First-principles data

When the (211) facet of orthorhombic TiPt2Cd (Pmmn) is calculated with r²SCAN, the work function is 4.47 eV.

We ran r2SCAN+rVV10 with independent particles and HSE06's gap, at 589 nm on Li2V7Si4S16 (P1) (gap: HSE06, wavelength: 589, thickness: 500) and found that its refractive index at 589 nm, if that lies below the direct gap is 2.58 and its birefringence at 589 nm, if that lies below the direct gap is 0.095.

We ran r²SCAN on the (100) surface of Nb4VS4 (I4/m) and found that its work function is 4.09 eV.

When rhombohedral V2PTe2 (R-3m) is calculated with r2SCAN+rVV10 (remark: the magnetic order is undecided), the largest atomic moment is 1.34 μB, the magnetisation is 0.00 T and the size of the spin polarisation at Fermi level is 0.00 %.

When monoclinic CsInS2 (C2/c) is calculated with r2SCAN+rVV10, the density is 4.11 g/cm³, the energy above competing phases is -62 meV/atom and the cohesive energy is 3.61 eV/atom.

We ran r²SCAN on orthorhombic BaTb2Se4 (Pnma) and found that its formation energy is -2.31 eV/atom.

When orthorhombic CuMn2AlO6 (Ibca) is calculated with r2SCAN+U, the density is 5.05 g/cm³ and the energy above competing phases is 39 meV/atom.

When the (001) facet of tetragonal CoSc5S4 (I4/m) is calculated with PET-MAD, the adsorption energy of whole NH3 by a learned potential, which relaxed the structures is -0.91 eV.

We ran r²SCAN on tetragonal zinc tetracyanonickelate (P42/mcm) (nonmagnetic calculation) and found that its calculated least direct gap is 3.53 eV.

We ran PBEsol on orthorhombic W4GaB4 (Immm) and found that its volume is 10.7 Å³/atom.

We ran r²SCAN on CuPS (Pnma) and found that its net magnetic moment is 0.00 μB/atom.

We ran r²SCAN on trigonal ScHf2N (P-3m1) and found that its formation energy is -1.07 eV/atom.